Computed values

* Mo3W5Cr (Imm2): r²SCAN average nearest-neighbor distance around W (CN = 8) 2.716 Å
* ordered NbMo0.5W2.5 (Immm): r²SCAN average nearest-neighbor distance around W (CN = 8) 2.764 Å